Simulation summary

Task: estimate the r2SCAN result for xenotime erbium orthophosphate (at a temperature of 600 K).
Answer: median free path (heat carriers) 34 nm, median speed (heat carriers) 3.5 km/s and median lifetime (heat carriers) 10 ps

Q: What does r2SCAN give for ordered Hg<sub>0.2</sub>Cd<sub>0.8</sub>S (space group #160) (remark: signs depend on the cell's orientation)?
A: The second-harmonic coefficient (d22) is -27.1 pm/V, the second-harmonic coefficient (d33) is 26.3 pm/V and the second-harmonic coefficient (d31) is -14.9 pm/V.